DFT results

crystal  system  theory  remark  result
a-Si₃N₄ with 4.3 NH₂/nm² and 4.3 NH/nm²  tetraisopropoxohafnium adsorbed on a full inhibitor layer of acetylacetone (enol) (bound by Hacac + NH2* → C5H7O2* + NH3; 3.4 per nm²), less one molecule per cell,, at a gas pressure of 10 Pa, in a 1.16 nm² simulation cell  transition-state theory on r2SCAN+rVV10  not checked against measurements; crowded by its periodic images; one patch of a glass that a learned potential made; the slab has a lower form; with estimated vibrations  log₁₀ of the equilibrium fractional surface coverage of the undissociated molecule at 250 °C, reactions excluded -6.3
bare W(110)  MoOF4 adsorbed on a full inhibitor layer of (dimethylamino)trimethylsilane (bound by SiMe3(NMe2) → SiC5H14N* + ½ H2; 2.0 per nm²), less one molecule per cell,, 1.48 nm² cell, gas at 10 Pa  transition-state theory on r2SCAN+rVV10  not checked against measurements; with estimated vibrations  log₁₀ of the equilibrium fractional surface coverage of the undissociated molecule at 400 °C, reactions excluded 0.0